Computed values

* AlSnTe [R-3m], temperature: 600, doping: 20: scattering in proportion to the density of states in r2SCAN with spin-orbit coupling thermoelectric power for 10²⁰ electrons/cm³ at 600 K assuming a relaxation time inversely proportional to the density of states -55 μV K⁻¹, Seebeck coefficient at 600 K and a hole concentration of 10²⁰ cm⁻³ (scattering rate proportional to the DOS) 31 μV K⁻¹
* 1T-SnSe2 [P-3m1]: scattering in proportion to the density of states in r2SCAN with spin-orbit coupling thermoelectric power for 10²⁰ electrons/cm³ at 600 K assuming a relaxation time inversely proportional to the density of states -185 μV K⁻¹, Seebeck coefficient at 600 K and a hole concentration of 10²⁰ cm⁻³ (scattering rate proportional to the DOS) 282 μV K⁻¹
* SnSeS [P21/m], temperature: 600, doping: 20: scattering in proportion to the density of states in r2SCAN with spin-orbit coupling thermoelectric power for 10²⁰ electrons/cm³ at 600 K assuming a relaxation time inversely proportional to the density of states -190 μV K⁻¹, Seebeck coefficient at 600 K and a hole concentration of 10²⁰ cm⁻³ (scattering rate proportional to the DOS) 139 μV K⁻¹
* InGeTe [R-3m], temperature: 600, doping: 20: scattering in proportion to the density of states in r2SCAN with spin-orbit coupling thermoelectric power for 10²⁰ electrons/cm³ at 600 K assuming a relaxation time inversely proportional to the density of states -25 μV K⁻¹, Seebeck coefficient at 600 K and a hole concentration of 10²⁰ cm⁻³ (scattering rate proportional to the DOS) 9 μV K⁻¹
* sulvanite-type Cu3TaSe4 [P-43m], temperature: 600, doping: 20: scattering in proportion to the density of states in r2SCAN with spin-orbit coupling thermoelectric power for 10²⁰ electrons/cm³ at 600 K assuming a relaxation time inversely proportional to the density of states -266 μV K⁻¹, Seebeck coefficient at 600 K and a hole concentration of 10²⁰ cm⁻³ (scattering rate proportional to the DOS) 199 μV K⁻¹
* Cu2ZnSiTe4 [Pmm2], temperature: 600, doping: 20: scattering in proportion to the density of states in r2SCAN thermoelectric power for 10²⁰ electrons/cm³ at 600 K assuming a relaxation time inversely proportional to the density of states -49 μV K⁻¹, Seebeck coefficient at 600 K and a hole concentration of 10²⁰ cm⁻³ (scattering rate proportional to the DOS) -26 μV K⁻¹
* KLi2Cu3As2 [R-3m], temperature: 600, bands: hse06, doping: 20: Boltzmann transport with scattering in proportion to the density of states (r2SCAN's bands fitted to HSE06's, with spin-orbit coupling) thermoelectric power for 10²⁰ electrons/cm³ at 600 K assuming a relaxation time inversely proportional to the density of states -166 μV K⁻¹, Seebeck coefficient at 600 K and a hole concentration of 10²⁰ cm⁻³ (scattering rate proportional to the DOS) 58 μV K⁻¹
* RbAuTe [Cmcm], temperature: 600, doping: 20: scattering in proportion to the density of states in r2SCAN with spin-orbit coupling thermoelectric power for 10²⁰ electrons/cm³ at 600 K assuming a relaxation time inversely proportional to the density of states -85 μV K⁻¹, Seebeck coefficient at 600 K and a hole concentration of 10²⁰ cm⁻³ (scattering rate proportional to the DOS) 100 μV K⁻¹
* ordered BiI0.5Br0.5 [C2/m], temperature: 600, bands: hse06, doping: 20: Boltzmann transport with scattering in proportion to the density of states (r2SCAN's bands fitted to HSE06's, with spin-orbit coupling) thermoelectric power for 10²⁰ electrons/cm³ at 600 K assuming a relaxation time inversely proportional to the density of states -8 μV K⁻¹, Seebeck coefficient at 600 K and a hole concentration of 10²⁰ cm⁻³ (scattering rate proportional to the DOS) 0 μV K⁻¹
* YAgTe2 [P3m1], temperature: 600, bands: hse06, doping: 20: Boltzmann transport with scattering in proportion to the density of states (r2SCAN's bands fitted to HSE06's, with spin-orbit coupling) thermoelectric power for 10²⁰ electrons/cm³ at 600 K assuming a relaxation time inversely proportional to the density of states -235 μV K⁻¹, Seebeck coefficient at 600 K and a hole concentration of 10²⁰ cm⁻³ (scattering rate proportional to the DOS) 110 μV K⁻¹
* PbTe [R-3m], temperature: 600, bands: hse06, doping: 20: Boltzmann transport with scattering in proportion to the density of states (r2SCAN's bands fitted to HSE06's, with spin-orbit coupling) thermoelectric power for 10²⁰ electrons/cm³ at 600 K assuming a relaxation time inversely proportional to the density of states 5 μV K⁻¹, Seebeck coefficient at 600 K and a hole concentration of 10²⁰ cm⁻³ (scattering rate proportional to the DOS) -57 μV K⁻¹
* BiSbI2 [C2/m], temperature: 600, bands: hse06, doping: 20: Boltzmann transport with scattering in proportion to the density of states (r2SCAN's bands fitted to HSE06's, with spin-orbit coupling) thermoelectric power for 10²⁰ electrons/cm³ at 600 K assuming a relaxation time inversely proportional to the density of states -72 μV K⁻¹, Seebeck coefficient at 600 K and a hole concentration of 10²⁰ cm⁻³ (scattering rate proportional to the DOS) 89 μV K⁻¹
* HgUO4 [R-3m], temperature: 600, doping: 20: scattering in proportion to the density of states in r2SCAN with spin-orbit coupling thermoelectric power for 10²⁰ electrons/cm³ at 600 K assuming a relaxation time inversely proportional to the density of states -449 μV K⁻¹, Seebeck coefficient at 600 K and a hole concentration of 10²⁰ cm⁻³ (scattering rate proportional to the DOS) 346 μV K⁻¹
* SrMgAsH [P3m1], temperature: 600, doping: 20: scattering in proportion to the density of states in r2SCAN with spin-orbit coupling thermoelectric power for 10²⁰ electrons/cm³ at 600 K assuming a relaxation time inversely proportional to the density of states -174 μV K⁻¹, Seebeck coefficient at 600 K and a hole concentration of 10²⁰ cm⁻³ (scattering rate proportional to the DOS) 79 μV K⁻¹
* ordered BiI0.5Cl0.5 [C2/m], temperature: 600, bands: hse06, doping: 20: Boltzmann transport with scattering in proportion to the density of states (r2SCAN's bands fitted to HSE06's, with spin-orbit coupling) thermoelectric power for 10²⁰ electrons/cm³ at 600 K assuming a relaxation time inversely proportional to the density of states -19 μV K⁻¹, Seebeck coefficient at 600 K and a hole concentration of 10²⁰ cm⁻³ (scattering rate proportional to the DOS) -27 μV K⁻¹
* KAuTe [Pmma], temperature: 600, doping: 20: scattering in proportion to the density of states in r2SCAN with spin-orbit coupling thermoelectric power for 10²⁰ electrons/cm³ at 600 K assuming a relaxation time inversely proportional to the density of states -102 μV K⁻¹, Seebeck coefficient at 600 K and a hole concentration of 10²⁰ cm⁻³ (scattering rate proportional to the DOS) 203 μV K⁻¹
* 3R-ZrCl2: Boltzmann transport with scattering in proportion to the density of states (r2SCAN's bands fitted to HSE06's, with spin-orbit coupling) thermoelectric power for 10²⁰ electrons/cm³ at 600 K assuming a relaxation time inversely proportional to the density of states -246 μV K⁻¹, Seebeck coefficient at 600 K and a hole concentration of 10²⁰ cm⁻³ (scattering rate proportional to the DOS) 224 μV K⁻¹
* PtUO4 [C2/m], temperature: 600, doping: 20: scattering in proportion to the density of states in r2SCAN with spin-orbit coupling thermoelectric power for 10²⁰ electrons/cm³ at 600 K assuming a relaxation time inversely proportional to the density of states -364 μV K⁻¹, Seebeck coefficient at 600 K and a hole concentration of 10²⁰ cm⁻³ (scattering rate proportional to the DOS) 238 μV K⁻¹
* SrMgSbH [P3m1], temperature: 600, doping: 20: scattering in proportion to the density of states in r2SCAN with spin-orbit coupling thermoelectric power for 10²⁰ electrons/cm³ at 600 K assuming a relaxation time inversely proportional to the density of states -160 μV K⁻¹, Seebeck coefficient at 600 K and a hole concentration of 10²⁰ cm⁻³ (scattering rate proportional to the DOS) 82 μV K⁻¹
* NaH [P63/mmc], temperature: 600, bands: hse06, doping: 20: Boltzmann transport with scattering in proportion to the density of states (r2SCAN's bands fitted to HSE06's, with spin-orbit coupling) thermoelectric power for 10²⁰ electrons/cm³ at 600 K assuming a relaxation time inversely proportional to the density of states -166 μV K⁻¹, Seebeck coefficient at 600 K and a hole concentration of 10²⁰ cm⁻³ (scattering rate proportional to the DOS) 340 μV K⁻¹
* SrNd3ON3 [P4/mmm], temperature: 600, doping: 20: scattering in proportion to the density of states in r2SCAN with spin-orbit coupling thermoelectric power for 10²⁰ electrons/cm³ at 600 K assuming a relaxation time inversely proportional to the density of states -30 μV K⁻¹, Seebeck coefficient at 600 K and a hole concentration of 10²⁰ cm⁻³ (scattering rate proportional to the DOS) 89 μV K⁻¹
* Ba2BiI [R-3m], temperature: 600, bands: hse06, doping: 20: Boltzmann transport with scattering in proportion to the density of states (r2SCAN's bands fitted to HSE06's, with spin-orbit coupling) thermoelectric power for 10²⁰ electrons/cm³ at 600 K assuming a relaxation time inversely proportional to the density of states -147 μV K⁻¹, Seebeck coefficient at 600 K and a hole concentration of 10²⁰ cm⁻³ (scattering rate proportional to the DOS) 76 μV K⁻¹
* cotunnite-type PbBr2, temperature: 600, bands: hse06, doping: 20: Boltzmann transport with scattering in proportion to the density of states (r2SCAN's bands fitted to HSE06's, with spin-orbit coupling) thermoelectric power for 10²⁰ electrons/cm³ at 600 K assuming a relaxation time inversely proportional to the density of states -367 μV K⁻¹, Seebeck coefficient at 600 K and a hole concentration of 10²⁰ cm⁻³ (scattering rate proportional to the DOS) 410 μV K⁻¹
* Y2Cl3 [C2/m]: Boltzmann transport with scattering in proportion to the density of states (r2SCAN's bands fitted to HSE06's, with spin-orbit coupling) thermoelectric power for 10²⁰ electrons/cm³ at 600 K assuming a relaxation time inversely proportional to the density of states -264 μV K⁻¹, Seebeck coefficient at 600 K and a hole concentration of 10²⁰ cm⁻³ (scattering rate proportional to the DOS) 413 μV K⁻¹
* SrAlSnH [P3m1], temperature: 600, doping: 20: scattering in proportion to the density of states in r2SCAN with spin-orbit coupling thermoelectric power for 10²⁰ electrons/cm³ at 600 K assuming a relaxation time inversely proportional to the density of states -188 μV K⁻¹, Seebeck coefficient at 600 K and a hole concentration of 10²⁰ cm⁻³ (scattering rate proportional to the DOS) 37 μV K⁻¹
* α-GaGeTe, temperature: 600, doping: 20: scattering in proportion to the density of states in r2SCAN with spin-orbit coupling thermoelectric power for 10²⁰ electrons/cm³ at 600 K assuming a relaxation time inversely proportional to the density of states -143 μV K⁻¹, Seebeck coefficient at 600 K and a hole concentration of 10²⁰ cm⁻³ (scattering rate proportional to the DOS) 44 μV K⁻¹
* CaNd3ON3 [P4/mmm], temperature: 600, doping: 20: scattering in proportion to the density of states in PBE with spin-orbit coupling thermoelectric power for 10²⁰ electrons/cm³ at 600 K assuming a relaxation time inversely proportional to the density of states -7 μV K⁻¹, Seebeck coefficient at 600 K and a hole concentration of 10²⁰ cm⁻³ (scattering rate proportional to the DOS) -75 μV K⁻¹